First-principles data

[LDA] orthorhombic AlB6N7 (Fmm2): m_e* = 0.53 mₑ
[PBE+U] monoclinic SrVF5 (C2/c): ΔH_f = -3.7 eV per atom
[HSE06@PBE] monoclinic GaAl7As4Sb4 (Cm), +3% (100) biaxial strain, out-of-plane dimension fixed: calculated direct band gap = 0.915 eV
[PBEsol] monoclinic Ga3Al3Sb2N4 (Cm): volume per atom = 15 Å³/atom
[rev-vdW-DF2] orthorhombic NbWTaSi6 (Fmm2): density of states N(E) averaged over approximately E_F ± 0.2 eV = 0.261 states/eV per atom
[r²SCAN] rhombohedral Mo2As2O (R-3m), uniaxial [0001] strain of -1.5%: density of states N(E) averaged over approximately E_F ± 0.2 eV = 0.654 states/eV per atom, total energy per atom referenced to zero strain = 2.871 meV atom⁻¹, longitudinal stress in uniaxial tension (+) or compression (−) = -3.122 GPa
[PBEsol] orthorhombic Mg3SeTe2 (Imm2), +2.25% (010) biaxial strain: volume per atom = 32 Å³/atom
[PBEsol] hexagonal CuInO2 (copper indium oxide) (P6_3/mmc), with the lattice vectors of CuScO2: mean nearest-neighbour distance = 1.868 angstrom, average of the 6 shortest interatomic distances from the In site = 2.128 angstrom